Calculated properties

| compound | symmetry | theory | average DOS within approximately ±0.4 eV of the Fermi level [states/eV per atom] |
|---|---|---|---|
| Ba₆In₂O | P2₁/c, no. 14 | LDA | 0.924 |